{"formula": "RbSnSe2S", "sg": "P-1", "xc": "r2SCAN+rVV10", "avg. Bader vol. (Rb) [Å^3]": 29.2, "avg. Bader vol. (Sn) [Å^3]": 17.9, "avg. Bader vol. (Se) [Å^3]": 35.5, "avg. Bader vol. (S) [Å^3]": 32.2}
{"formula": "YMgPd2", "sg": "Fm-3m", "xc": "r2SCAN meta-GGA", "avg. Bader vol. (Y) [Å^3]": 14.4, "avg. Bader vol. (Mg) [Å^3]": 6.4, "avg. Bader vol. (Pd) [Å^3]": 27.5}